[PBEsol0] InGaPSb [Pmm2, No. 25] (remark: doubtful: it includes the strain energy of another functional's geometry): mixing energy relative to Ga₂PSb and In₂PSb in the P4̄m2 structure = 24.29 meV/atom